First-principles data

Task: estimate the LAK result for Y2HfZrO7 (Cm) (remark: doubtful: it includes the strain energy of another functional's geometry).
Answer: enthalpy of formation -3.8 eV atom⁻¹

Q: What does GGA-PBE give for Ni$_2$CoB$_3$ (C2/m)?
A: The ρ$_{calc}$ is 7.232 g/cm3, the mean NN distance is 1.940 Å, the cell length a is 7.294 Å, the unit cell dimension b is 2.931 Å, the cell parameter along the c axis is 8.970 Å and the cell angle beta (conventional cell) is 90.14 deg.

Task: estimate the HSEsol result for TiO2 (P42/nmc) (on the lattice of HfO2).
Answer: computed direct gap E$_g$,dir 3.535 eV
Experiment gives unstrained TiO2 (anatase, I41/amd) a smallest direct gap of 3.5 eV.

Task: estimate the rVV10 result for MnCl$_3$ (R3).
Answer: largest atomic spin magnetic moment 4.110 μ_B

Q: What does RPBE give for SnSi (Pmma)?
A: The computed band-gap energy is 0.0 eV.

Task: estimate the PET-OMAD-S (machine-learned potential) result for Ge5Si (P-3m1) (-3% biaxial strain in the (0001) plane, other dimensions held).
Answer: energy difference ΔE with respect to the unstrained lattice 23.10 meV atom⁻¹ and mean in-plane normal stress in the tension-positive convention -5.928 GPa

Task: estimate the SevenNet-0 (machine-learned potential) result for Mg3Cd5O8 (Pm).
Answer: volume 15 Å³ per atom

Q: What does HSE06@PBE give for CsLaCl4 (R-3m) (remark: doubtful: the k-points may have missed a band edge, or a crossing of bands)?
A: The computed direct gap E$_g$,dir is 7.908 eV.

Task: estimate the r²SCAN result for ZnP4 (P41212).
Answer: volume 18 Å³ per atom

Q: What does PET-MAD-S 1.6 (machine-learned potential) give for Ti$_3$HfSi$_4$ (Pmmm) (-1% biaxial strain in the (001) plane)?
A: The volume is 15 Å³ per atom.

Task: estimate the GGA-PBE result for Al$_8$P$_7$As (Pmm2).
Answer: volume 21 Å³ per atom

Task: estimate the GGA-PBEsol result for FeBi$_2$ScO$_6$ (R3) (+1% biaxial strain in the (0001) plane) (remark: not the ground state; doubtful).
Answer: electron band mass 3.56 m0

Q: What does MACE-MPA-0 (machine-learned potential) give for CoNi5Al6 (P2/m) (-2.4% biaxial strain in the (001) plane, other dimensions held)?
A: The energy difference ΔE with respect to the unstrained lattice is 18.70 meV atom⁻¹ and the mean in-plane normal stress in the tension-positive convention is -11.17 GPa.

Q: What does MACE-MPA-0 (machine-learned potential) give for TaHfSi$_2$ (Pmmm) (remark: without LO-TO splitting)?
A: The highest phonon wavenumber at q = 0 (without LO–TO splitting) is 363 cm⁻¹.

Task: estimate the SevenNet-0 (machine-learned potential) result for Hf2GeSiO8 (I-4).
Answer: bulk elastic modulus 226 GPa

Q: What does GGA-PBE give for Au$_2$Sc (I4/mmm)?
A: The density of states N(E) averaged over approximately E$_F$ ± 0.2 eV is 0.368 states/eV per atom and the average v$_F$ is 5.669 10⁵ m/s.

Task: estimate the GGA-PBE result for SnMg$_2$GeO$_6$ (R3) (remark: doubtful).
Answer: hole effective mass m$_h$* harmonically averaged over directions 1.924 m0

Task: estimate the GGA-PBEsol result for Nb$_2$C (P$\bar{3}$m1) (-0.5% biaxial strain in the (0001) plane) (remark: without LO-TO splitting).
Answer: highest phonon wavenumber at q = 0 (without LO–TO splitting) 638 cm⁻¹

Task: estimate the r2SCAN+rVV10 result for V$_2$ZrHfS$_8$ (P2/m) (spins alternating (001) planes) (remark: doubtful: it includes the strain energy of another functional's geometry).
Answer: energy relative to the ferromagnetically initialized configuration 5.69 meV per V atom

Task: estimate the DFT-LDA result for HfMoN2 (P-3m1) (+2.25% uniaxial strain along [1-100]).
Answer: density of states N(E) averaged over approximately E$_F$ ± 0.2 eV 0.338 states/eV per atom

Task: estimate the GGA-PBE result for Bi$_2$MnCr (P$\bar{3}$m1) (on the lattice of CrMnSb2).
Answer: mean NN distance 2.733 Å and mean distance d$_{avg}$ of the 6 nearest atoms from the Bi site 2.734 Å

Q: What does GGA-PBEsol give for Co$_3$Ge$_2$ (P$\bar{6}$m2) (-1.5% uniaxial strain along [0001])?
A: The cell length a is 3.896 Å, the cell parameter along the c axis is 4.731 Å, the ρ$_{calc}$ is 8.601 g/cm3, the mean NN distance is 2.291 Å, the minimum first-shell coordination distance d$_{min}$ of Co is 2.249 Å and the longest Co bond length in the first coordination shell is 2.557 Å.

Task: estimate the MS2 result for PbRbBr$_2$I (P4/mmm).
Answer: computed band-gap energy 1.5 eV

Q: What does LAK give for In2AlP2As (P3m1) (remark: doubtful: it includes the strain energy of another functional's geometry)?
A: The enthalpy of formation is -0.5 eV atom⁻¹.